Calculated properties

[SOGGA] Pt-Cu compound Pt3Cu (I4/mmm, No. 139): ρλ product along [001] = 9.499 10⁻¹⁶ Ω m², relative total energy (Cmmm phase taken as zero) = 41.81 meV/atom
[DFT-r2SCAN] Hf2TaC2 (hafnium tantalum carbide) (R-3m, No. 166), with the lattice vectors of Hf2ZrC2: ρλ product along [001] = 15.36 10⁻¹⁶ Ω m²